Calculated properties

Task: estimate the r2SCAN result for a Ga atom (bonded to 4 O; 3.25 Å from the defect) at interstitial H (charge -1; as H on metal; nearest metals Ga at 1.7 Å, Ga at 1.8 Å, Ga at 3.2 Å, Ga at 3.3 Å and Ga at 3.6 Å) in a-Ga-Zn-O (cation ratio Ga:Zn = 2:1) (remark: such values missed their lab check; a learned potential made the glass; usually not the lowest form at this charge; includes a lasting rearrangement of the glass).
Answer: ⁷¹Ga quadrupolar coupling constant C_Q 23.6 MHz and electric field gradient asymmetry parameter 0.72

Task: estimate the r2SCAN+rVV10 result for a free-standing (0001) film of 2 cation layers cut from wurtzite (P63mc) ZnO (2×2 cell, with 2 × (OH⁻ added on the positive face and H⁺ added on the negative face) per 36 Å² cell) (remark: not checked against measurements).
Answer: ⟨d_bond⟩ in cation layer 1 from the P+ face 2.031 Å and ⟨d_bond⟩ in cation layer 2 from the P+ face 1.962 Å

Task: estimate the r2SCAN+rVV10 result for the reaction Ge2H6(g) + H* → GeH3* + GeH4(g) (exchange with a surface group; the molecule's Ge atom gives one of its own H atoms to the leaving group, and takes the surface's) at a surface Ge atom on H-covered Ge(001)-2×1 (2.56 nm² surface cell) (remark: not checked against measurements).
Answer: ΔE‡ (from the adsorbed state) 1.63 eV, ΔE‡ measured from the infinitely separated reactants 1.25 eV, reverse reaction barrier relative to the adsorbed product state 1.75 eV and effective energy barrier including the desorption step (largest climb from any state to any later state) 1.63 eV

Task: estimate the r2SCAN-D4/SMD//B3LYP-D4 with no outer waters and a literature proton hydration energy result for the acid ionization C3H4NS⁺(aq) ⇌ H⁺(aq) + C3H3NS(aq) (ligand, in any protonation state: thiazole) (remark: the same calculation in ωB97M-V/SMD missed its lab check; the method's mean absolute error on like measurements is 3.4 log units).
Answer: pK_a at 25 °C -0.2

Q: What does RPBE ΔSCF on r2SCAN+rVV10 geometries give for an O atom (in CO; bonded to C) of reacted tricarbonyl(2,3-dimethylbutadiene)ruthenium (split into C8H10O2Ru (on W) and CO (on W)) on bare W(110) surface (adsorbed at an areal density of 0.88/nm²) (remark: not checked against measurements; other products may be lower)?
A: The O 1s core-level shift relative to O bonded to C in gas-phase Ru(dmbd)(CO)3, with the work function of the adsorbate-free surface added is -3.28 eV.

Task: estimate the PBEsol on r2SCAN+rVV10 geometries result for t-BaTiO3(001) (space group P4mm) between Rh-terminated RhAl(001) electrodes in short circuit (BaO-terminated film of 17 cation planes, RhAl electrodes (CsCl structure) coherently strained to the film, sharp interfaces, monodomain) (remark: the same calculation in HSE06 missed its lab check; the electrode is strained by up to 5.7%).
Answer: Φn (P pointing away from the interface) 0.32 eV, n-type Schottky barrier with polarisation pointing towards the interface 0.41 eV, depth of the valence-band maximum below the electrode Fermi level (P away from the interface) 1.51 eV and hole injection barrier at the electrode to which the polarization points 1.42 eV

Task: estimate the r2SCAN + T-matrix and Boltzmann transport result for Ag on Si's site in 4H-SiC in P63mc (4H polytype, hexagonal (h) Si site, neutral, 3 unpaired electrons, 1e20 defects/cm³, averaged over directions) (remark: this method missed its lab check; leaves out scattering by the defect's spin or reorientation).
Answer: κL reduction at 300 K 63 % and additional thermal resistivity at 300 K 4.0 m K/kW

Task: estimate the PBEsol + Kubo-Greenwood result for amorphous Mo80N20 (a-Mo80N20) (prepared by melt quenching, static atoms) (remark: the same calculation in r2SCAN missed its lab check on glasses; a learned potential made the glass).
Answer: residual (temperature-independent) part of the resistivity 120 uOhm cm

Task: estimate the HSE06 result for diffusion of hafnium-site tin via hafnium vacancies in monoclinic hafnium oxide (path: the lowest for long-range travel along one line, charge -4) (remark: a rival form or path lies close; not checked against measurements).
Answer: lowest eigenvalue of the saddle-point elastic dipole tensor relative to the orientation-averaged ground state (positive for lattice expansion) -13.5 eV, middle eigenvalue of ΔP = P_saddle − ⟨P_ground state⟩, with ⟨ ⟩ the average over orientations (positive for lattice expansion) -1.0 eV and ΔP_max, largest principal elastic dipole of the transition state after subtracting the orientation-averaged ground-state dipole (positive for dilatation of the crystal) 15.8 eV

Task: estimate the HSE06 on r2SCAN geometries result for a Zn atom (bonded to 4 O at 1.93 to 2.10 Å) in amorphous In-Zn oxide (In:Zn = 1:5) (defect-free, quenched sample 1) (remark: such values missed their lab check; a learned potential made the glass; the sign means little, as η is near 1).
Answer: electric quadrupole interaction constant C_Q(⁶⁷Zn) -21.2 MHz

Task: estimate the r2SCAN+rVV10 result for the etch reaction ZrF4(s) + CF3COOH(g) → ZrF3(CF3COO)(g) + HF(g) of bulk solid ZrF4 in C2/c.
Answer: overall reaction energy, normalised to the number of atoms removed 2.85 eV

Q: What does r2SCAN give for an In atom (bonded to 5 O; 2.76 Å from the defect) at interstitial H (charge +1; as a hydroxyl; nearest metals Ga at 2.5 Å, In at 2.6 Å, In at 2.8 Å, Zn at 2.8 Å and Ga at 2.8 Å) in amorphous InGaZnO4 (remark: such values missed their lab check, which had only other elements; a learned potential made the glass)?
A: The ¹¹⁵In NQCC (C_Q) is -392 MHz and the electric field gradient asymmetry parameter is 0.39.

Q: What does r2SCAN+rVV10 give for a free-standing (011) film of 8 cation layers cut from polar orthorhombic (Pca21) Hf0.5Zr0.5O2 (polar axis c, Hf and Zr in alternate planes, with 1 HF taken up on each face per 37 Å² cell) (remark: not checked against measurements; includes the effect of the field from its faces' net charge; it may have no barrier to the lower form; only metastable)?
A: The excess stress per surface in the direction of the 5.25 Å cell edge (positive values tensile) is -1.22 N/m, the surface excess stress per side of the slab, at right angles to the 5.25 Å cell axis (negative if compressive) is 0.46 N/m and the absolute off-diagonal in-plane component of the excess stress tensor per face, with one axis along the 5.25 Å cell edge is 0.32 N/m.

Task: estimate the PBEsol result for the band of the Al-O stretch of OH bonded to two Al (mixed with the motion of the slab's own bonds; one mode per cell) at the reacting site after the step O-H* + SiMe3Cl → O-SiMe3* + HCl on hydroxylated α-Al2O3(0001), with 15.3 bridging OH per nm² (1.4 nm² cell) (remark: not checked against measurements; the product may have lower forms; less sure, as it couples to atoms that were held).
Answer: out-of-plane IR intensity per cell 3.1 km/mol

Q: What does r2SCAN+rVV10//rev-vdW-DF2 give for the reaction CH3CH2CH3* → CH3CH2CH2* + H* on N-terminated ε-TaN(10-11) (remark: the same calculation in rev-vdW-DF2 missed its lab check)?
A: The energy barrier for the surface reaction from the adsorbed initial state is 0.40 eV and the ETS relative to the gas-phase reactant is -0.41 eV.

Q: What does r2SCAN give for the (111) twin boundary in MnP-type NiSi with interstitial N (most favorable segregation site, 1 solute per 1.14 nm²)?
A: The nearest Si neighbor distance of the N solute is 1.82 Å, the nearest Ni neighbor distance of the N solute is 2.01 Å, the Bader charge of solute N is -1.97 e and the N solute Voronoi volume is 8.9 Å^3.